Calculated properties

When an O atom (bonded to 1 Ga and 2 Zn; 2.66 Å from the defect) at interstitial H (charge -1; as a hydroxyl; nearest metals Zn at 2.6 Å, In at 2.7 Å, Ga at 2.7 Å, Zn at 2.8 Å and Ga at 2.9 Å) in a-InGaZnO₄ (low density, 4.75 g/cc) is calculated with LAK on r2SCAN geometries (remark: such values missed their lab check; a learned potential made the glass; metals trap two of the electrons, and in HSE06 such forms are almost never as stable as charge +1; includes a lasting rearrangement of the glass; the sign means little, as η is near 1), the ¹⁷O QCC (C_Q) is -3.79 MHz.